DFT results

| compound | system | functional | remark | result |
|---|---|---|---|---|
| amorphous InGaZnO4 of low density (5.24 g/cm³) | Ga atom (bonded to 4 O; 3.78 Å from the defect) at an O vacancy holding one H (charge -1; as H on metal; the missing O was bonded to 1 In and 2 Zn; nearest metals In at 1.7 Å, Zn at 1.8 Å, Zn at 1.9 Å, Zn at 2.5 Å and Zn at 3.2 Å) | HSE06 on r2SCAN geometries | such values missed their lab check; a learned potential made the glass; metals trap two of the electrons, and in HSE06 such forms are almost never as stable as charge +1 | ⁷¹Ga QCC (C_Q) 14.6 MHz |
| amorphous Ga2O3 | Ga atom (bonded to 5 O; 3.69 Å from the defect) at interstitial H (charge -1; as H on metal; nearest metals Ga at 1.6 Å, Ga at 2.8 Å, Ga at 2.9 Å, Ga at 3.0 Å and Ga at 3.2 Å) | DFT-r2SCAN | such values missed their lab check; a learned potential made the glass; usually not the lowest form at this charge | ⁷¹Ga QCC (C_Q) -9.9 MHz; EFG asymmetry parameter η 0.32 |